When KCaIBr2 in #63 is calculated with r²SCAN+rVV10, the average effective mass m* of the heavier charge carrier relative to that of the lighter one is 1.45.
When Si12O23 in #1 is calculated with r2SCAN, the average effective mass m* of the heavier charge carrier relative to that of the lighter one is 9.01.
We ran r²SCAN+rVV10 on Sr2ScO3Cl in P4/nmm and found that its average effective mass m* of the heavier charge carrier relative to that of the lighter one is 2.92.